First-principles data

With PBEsol+DMFT at 600 K with a fixed double counting, we obtain for Heusler Co2TiSi (double counting: fixed, kelvin: 600) a magnetic-ion character at the poorer band edge in DMFT, set to 0 if gapless or if a wide band determines the gap of 0.0 %.
With PBEsol+DMFT at 600 K, we obtain for KCo4O8 (I4/m) (double counting: following, kelvin: 600) a magnetic-ion character at the poorer band edge in DMFT, set to 0 if gapless or if a wide band determines the gap of 0.0 %.